DFT results

Calculations on Sn on the Sb site (Sn_Sb) in Ba2SrSb2 (#164) (1/12 substitution) with HSE06 (remark: doubtful: it includes the strain energy of another functional's geometry) yield an energy of substitution of 1.9 eV.